Calculated properties

Q: What does r²SCAN give for Be substituting for Cu in Cu3AsS4 in P-43m (1 in 12)?
A: The density of states N(E) averaged over approximately EF ± 0.4 eV is 0.307 states/eV per atom.

Task: estimate the r2SCAN+rVV10 result for rhombohedral PtTe in R3̄m, No. 166.
Answer: density of states N(E) averaged over approximately EF ± 0.4 eV 0.442 states/eV per atom

Task: estimate the GGA-PBEsol result for niobium incorporated on the vanadium sublattice (site 1 of 3) in monoclinic AlV₅ in C2/m, No. 12 (on 1 of 20 sublattice sites).
Answer: density of states N(E) averaged over approximately EF ± 0.4 eV 1.080 states/eV per atom

Task: estimate the rev-vdW-DF2 result for selenium incorporated on the arsenic sublattice in tetragonal Ag₄As₂Ba in P4₂/mnm, No. 136 (on 1 of 8 sublattice sites).
Answer: density of states N(E) averaged over approximately EF ± 0.4 eV 0.246 states/eV per atom